formula; space group; case; method; remark; result; measured
Br₃I₂Tl₅; No. 12; -; LDA; -; formation energy -0.94 eV per atom; -
B19 WIr; Pmma; +0.75% biaxial strain in the (100) plane; HSE06; -; calculated band gap 0.00 eV; -
AlBN₂; No. 8; -; DSH; -; calculated band gap 4.91 eV; -
zinc-blende MgTe; -; +0.8% biaxial strain in the (001) plane; HSE06; -; calculated band gap 3.20 eV; unstrained MgTe (zincblende, F-43m): band gap = 3.4 eV (direct, low temperature)
CaCl2-type O₂Pt; -; -; PBEsol; -; volume 10.7 Å³ per atom; -
CdGaZr₄; No. 97; +2% uniaxial strain along [110]; HSE06; without LO-TO splitting; highest zone-center phonon frequency 273 cm⁻¹; -
B₆GaMn₂; No. 166; -; PET-OMat-S (machine-learned potential); -; volume 8.4 Å³ per atom; -
NbNi₅; No. 189; -; PBEsol; -; volume 11.4 Å³ per atom; -
Al₃NbRu₄; No. 47; -; r²SCAN; -; density of states within about 0.2 eV of the Fermi level 0.517 states/eV per atom; -
BeCdS₄Zn₂; No. 8; -; r²SCAN; -; volume 19.5 Å³ per atom; -
LaZnGa; Imm2; -; PBEsol; -; formation energy -0.55 eV per atom; -
HgZnO2; R3m; -; MS-B86bl; -; volume 14.8 Å³ per atom; -